Computed values

- CsGeTaSe5 in P-1, no. 2: r2SCAN+rVV10 mean Bader charge (Cs) 0.82 e, mean Bader charge (Ge) 1.00 e, mean Bader charge (Ta) 1.95 e, mean Bader charge (Se) -0.75 e